Calculated properties

r2SCAN gives Ba2SrSb2AsP3 (Cm) a formation energy of -0.8 eV per atom. r2SCAN predicts that Mg3Pt2Cu (Cmmm) has a volume of 15 Å³ per atom.